DFT results

compound, system, functional, remark, electron affinity [eV]
Ge₂PBr, "2D sheet, uniaxial strain of -1.2% parallel to the shortest primitive vector", GGA-PBE, -, 4.32
As₂S₃, 2D sheet, HSE06@PBE, -, 3.46
indium gallium sulfide (InGaS₂), 2D sheet, HSE, doubtful, 4.00
SnAsSe, sheet, GGA-PBEsol, -, 4.08
Sb₂S₃, "2D sheet, εxx = +1.6%, other strain components zero, x ∥ shortest lattice vector", BLYP, -, 5.04
ReVSe₂S₂, "2D sheet, in-plane uniaxial ε = +1%, ⊥ shortest lattice translation, other dimensions kept constant", GGA-PBEsol, doubtful, 4.43
ScGe₂SbS₅, "2D sheet, uniaxial strain of +2% parallel to the shortest primitive vector", DFT-LDA, doubtful, 5.87
MgAl2H8, sheet, HSEsol, -, 2.89
tin selenide (SnSe), "2D sheet, both in-plane lattice constants changed by +2.4%", GGA-PBE, -, 3.52
WSeTe, "2D sheet, both in-plane lattice constants changed by +2.4%", r²SCAN, doubtful, 4.42
GeSnS₄, 2D sheet, GGA-PBEsol, -, 5.53
In₂Sb₂S₃Te₂Se, "2D sheet, lattice parameters set to Bi₂Sb₂S₃Te₂Se values", GGA-PBEsol, doubtful, 4.32
indium telluride (InTe), "2D sheet, lattice parameters set to InSe values", PBE+D4, -, 3.23
Hf₃Se₅Te, "2D sheet, uniaxial strain of +0.8% parallel to the shortest primitive vector", GGA-PBE, -, 4.87
BiSbS₃, 2D sheet, HSE06@PBE, -, 5.11
gallium iodide (GaI₃), 2D sheet, HSE06+D3(BJ), -, 4.57
scandium telluride (Sc₂Te₃), "2D sheet, uniaxial strain of +2% parallel to the shortest primitive vector", HSE, -, 4.44
Si₃C₅, "2D sheet, both in-plane lattice constants changed by +0.8%", GGA-PBEsol, doubtful, 4.26
cadmium iodide (CdI₂), 2D sheet, GGA-PBEsol, -, 3.84
indium aluminum oxide (InAlO₃), 2D sheet, PBEsol+SOC, doubtful, 7.23
WSSe, 2D sheet, GGA-PBEsol, doubtful, 4.14
W₂S₃Se, 2D sheet, GGA-PBE, doubtful, 3.88
tungsten molybdenum sulfide (WMoS₄), 2D sheet, r²SCAN, -, 4.09
ScLaGeI₂, "2D sheet, lattice parameters set to LaYGeI₂ values", GGA-PBE, doubtful, 4.53